Calculated properties

formula & symmetry & system & functional & remark & ¹³⁹La Fermi contact hyperfine coupling [MHz] & anisotropic ¹³⁹La hyperfine coupling constant b (A∥ = a + 2b) [MHz] \\
\hline
hexagonal La$_2$O$_3$ & P$\bar{3}$m1 & defect pair of an O vacancy and an O vacancy, charge -2, spin 1, on the O site with 6 La at a mean 2.73 Å and the O site with 4 La at a mean 2.39 Å, about Cs symmetry, nucleus: La with 5 O at 2.35 to 2.88 Å, 3.81 Å from the atom with the most spin, mean of 2 alike & DD-PBE0 on HSE06 geometries & hardly checked against measurements for such a metal; the orbital term is left out, and may be large; the isotropic part lacks core polarization & -4.69 & 8.40 \\